According to HSE06, AlInS2 [R3m] has a computed direct gap E<sub>g</sub>,dir of 2.090 eV.
According to rev-vdW-DF2, GeSb4STe6 [P-3m1] (remark: doubtful: the gap is so narrow that the bands may be crossed or inverted) has a computed direct gap E<sub>g</sub>,dir of 0.168 eV.
According to HSE06, ordered Zn<sub>0.25</sub>Cd<sub>0.75</sub>S [P-43m, No. 215] has a computed direct gap E<sub>g</sub>,dir of 2.344 eV.
According to SCAN+rVV10, elemental fluorine [Cmce, No. 64] (at 2 GPa) has a computed direct gap E<sub>g</sub>,dir of 3.977 eV.
According to HSE06, delafossite copper indium oxide (strained +3.38% in shear between [0001] and [11-20]) has a computed direct gap E<sub>g</sub>,dir of 2.644 eV, an E<sub>strained</sub> − E<sub>unstrained</sub> of 0.943 meV/atom and a tangential stress of 0.654 GPa.
According to MN12-SX, Ge<sub>2</sub>S<sub>3</sub>H<sub>2</sub> [R-3, No. 148] (+1.5% (0001) biaxial strain, out-of-plane dimension fixed) has a computed direct gap E<sub>g</sub>,dir of 3.368 eV.
At the DD-r²SCANH level, C<sub>6</sub>Al<sub>2</sub>Cl<sub>10</sub>N<sub>2</sub>S<sub>4</sub> [P-1, No. 2] (at 1.5 GPa) shows a computed direct gap E<sub>g</sub>,dir of 2.354 eV.
At the PBEsol level, Li2RaSiSe4 [I-42m] (on the lattice of Li2RaGeSe4) shows a computed direct gap E<sub>g</sub>,dir of 1.935 eV.
At the B3PW91 level, C<sub>4</sub>H<sub>9</sub>NO<sub>4</sub>Se [Pc, No. 7] (at 1.5 GPa) shows a computed direct gap E<sub>g</sub>,dir of 5.524 eV.
According to LDA, RbTe [Pbam, No. 55] (+0.8% [100] uniaxial strain) has a computed direct gap E<sub>g</sub>,dir of 0.878 eV.
According to r²SCAN+rVV10, tungsten(VI) chloride [P-31m, No. 162] (at the lattice parameters of TcCl<sub>6</sub>) has a computed direct gap E<sub>g</sub>,dir of 1.609 eV.
According to GW (G₀W₀@r²SCAN), Ca<sub>2</sub>TiSe<sub>4</sub> [Cmmm, No. 65] has a computed direct gap E<sub>g</sub>,dir of 1.654 eV and a median photon energy of the optical transitions of 5.218 eV.
According to LDA, Mg2PbCl6 [P-31m] has a computed direct gap E<sub>g</sub>,dir of 4.112 eV.
At the HISS level, Mg<sub>3</sub>LuAl<sub>2</sub>N<sub>3</sub>O<sub>3</sub> [C2/m, No. 12] shows a computed direct gap E<sub>g</sub>,dir of 4.955 eV and a hole eff. mass (directional harmonic avg.) of 0.453 mₑ.
At the r²SCAN-L level, CS2 [Cmce] (at 2 GPa) shows a computed direct gap E<sub>g</sub>,dir of 2.812 eV.
At the DD-RSH-CAM level, high-pressure clinoenstatite (MgSiO3) [C2/c] (+1% biaxial strain in the (100) plane) shows a computed direct gap E<sub>g</sub>,dir of 8.985 eV and a median photon energy of the optical transitions of 17.26 eV. In experiments on unstrained MgSiO3 (enstatite, Pbca), the band gap is 8.8 eV (300 K, normal-incidence specular reflectance).